{"compound": "Sr2YbTaO6", "space_group": "P21/c", "system": "(10-1) slab, outermost layer O, subsurface O and O", "method": "r2SCAN meta-GGA", "E_surf [J/m²]": 1.29}
{"compound": "Zr4PSe5", "space_group": "C2/m", "system": "(100) slab, outermost layer 2 Se, subsurface Zr", "method": "r2SCAN meta-GGA", "E_surf [J/m²]": 0.37}
{"compound": "alpha-YPS", "system": "(010) slab, outermost layer O (out of 3 O), subsurface O, 2 O (out of 3 O) and Si", "method": "r2SCAN meta-GGA", "E_surf [J/m²]": 0.94}
{"compound": "double perovskite La2NiRuO6", "system": "(10-1) slab, outermost layer 2 O, subsurface O", "method": "r2SCAN meta-GGA", "E_surf [J/m²]": 1.37}
{"compound": "LaIrGe2", "space_group": "Cmcm", "system": "(110) slab, outermost layer La, subsurface Ge", "method": "r2SCAN meta-GGA", "E_surf [J/m²]": 1.22}
{"compound": "RbFeS2", "space_group": "Immm", "system": "(001) surface, ending in Rb over S", "method": "r²SCAN+rVV10", "E_surf [J/m²]": 0.29}
{"compound": "CsCl-type YbPd", "system": "(100) slab, outermost layer a half-occupied layer of Pd, subsurface Yb", "method": "r2SCAN meta-GGA", "E_surf [J/m²]": 1.43}
{"compound": "EuAl2Ge2", "space_group": "P-3m1", "system": "(0001) slab, outermost layer a half-occupied layer of Eu, subsurface Ge", "method": "r2SCAN meta-GGA", "E_surf [J/m²]": 1.07}
{"compound": "CeAu4Cd2", "space_group": "I4/mmm", "system": "(100) slab, outermost layer a half-occupied layer of CeCd2, subsurface 2 Au", "method": "r2SCAN meta-GGA", "E_surf [J/m²]": 1.17}
{"compound": "Mg3Cu2Zn2P4", "space_group": "P-3m1", "system": "(0001) surface, ending in Zn over P", "method": "r2SCAN meta-GGA", "E_surf [J/m²]": 0.57}
{"compound": "ω-zirconium", "space_group": "P6/mmm", "system": "(10-11) slab, outermost layer Zr, subsurface Zr and Zr", "method": "r2SCAN meta-GGA", "E_surf [J/m²]": 1.82, "experiment": "Zr (α (hcp), P63/mmc): mean surface energy 1.9 J/m²"}
{"compound": "L10 PtZn", "space_group": "P4/mmm", "system": "(101) surface, ending in PtZn over PtZn", "method": "r2SCAN meta-GGA", "E_surf [J/m²]": 1.47}
{"compound": "AgMgVO4", "space_group": "Pnma", "system": "(100) surface, ending in O over V, Ag and 3 O", "method": "r2SCAN meta-GGA", "E_surf [J/m²]": 1.05}
{"compound": "GeSbTe3", "space_group": "R-3", "system": "(0001) surface, ending in 3 Te over Ge", "method": "r²SCAN+rVV10", "E_surf [J/m²]": 0.15}
{"compound": "YSc3O", "space_group": "P21/c", "system": "(10-1) slab, outermost layer YSc2O, subsurface Sc", "method": "r2SCAN meta-GGA", "E_surf [J/m²]": 1.19}
{"compound": "Cu2ZrF8", "space_group": "I222", "system": "(001) surface, ending in 2 F over Cu and 2 F", "method": "r2SCAN meta-GGA", "E_surf [J/m²]": 0.56}
{"compound": "Pd3S", "space_group": "Cmcm", "system": "(001) slab, outermost layer a half-occupied layer of Pd, subsurface Pd2S", "method": "r2SCAN meta-GGA", "E_surf [J/m²]": 1.04}
{"compound": "Ba2TiNbO6", "space_group": "Fm-3m", "system": "(111) slab, outermost layer a half-occupied layer of Ti, subsurface BaO3", "method": "r2SCAN meta-GGA", "E_surf [J/m²]": 1.49}
{"compound": "lanthanum diantimonide", "space_group": "Cmce", "system": "(001) slab, outermost layer Sb, subsurface La", "method": "r²SCAN+rVV10", "E_surf [J/m²]": 1.02}
{"compound": "Sr3Si2As4", "space_group": "C2/c", "system": "(001) surface, ending in Si over As", "method": "r²SCAN+rVV10", "E_surf [J/m²]": 0.58}
{"compound": "MgNb2O4", "space_group": "Pbcm", "system": "(010) slab, outermost layer a half-occupied layer of Mg, subsurface 2 O, 2 Nb, 2 O, Mg and 2 O", "method": "r2SCAN meta-GGA", "E_surf [J/m²]": 1.46}
{"compound": "C10H13O11Pr", "space_group": "P-1", "system": "(100) surface, ending in H (out of CH2O2) over H (out of 3 H), 2 O, half a plane of O, 2 H (out of 3 H), H, CHO2 (out of CH2O2) and O", "method": "r²SCAN+rVV10", "E_surf [J/m²]": 0.38}
{"compound": "Fe2AlGe", "space_group": "P4/mmm", "system": "(001) surface, ending in half a plane of Fe over AlGe", "method": "r2SCAN meta-GGA", "E_surf [J/m²]": 1.80}
{"compound": "Sr3Te2S", "space_group": "P-3m1", "system": "(10-11) slab, outermost layer a half-occupied layer of S, subsurface Sr", "method": "r²SCAN+rVV10", "E_surf [J/m²]": 0.69}